Simulation summary

Calculations on marcasite-type ruthenium diphosphide in Pnnm with Boltzmann equation in r2SCAN yield a mean lattice thermal conductivity at 300 K by the Boltzmann equation in r2SCAN of 40.26 W/(m K), a lattice thermal conductivity in its worst direction at 300 K by the Boltzmann equation in r2SCAN of 39.52 W/(m K), a ratio of the best direction's lattice thermal conductivity to the worst's at 300 K by the Boltzmann equation in r2SCAN of 1.04, a mean width of the phonons, as a share of their frequency, at 300 K by the Boltzmann equation in r2SCAN of 0.37 % and a share of the lattice thermal conductivity that is tunnelling between modes at 300 K by the Boltzmann equation in r2SCAN of 0.20 %.

Calculations on KAuH3 in P4/mbm with DD-r2SCANH with spin-orbit coupling yield a computed band gap of 1.79 eV.